[r2SCAN] As_Si substitutional defect at the (114) symmetric [1-10]-tilt grain boundary in C11b WSi2, solute swapped for a Si atom 0.7 Å from the plane of the boundary, one per 0.82 nm² of boundary area (remark: not checked against measurements): segregation energy from a substitutional site in bulk WSi2 (negative if bound) = -0.19 eV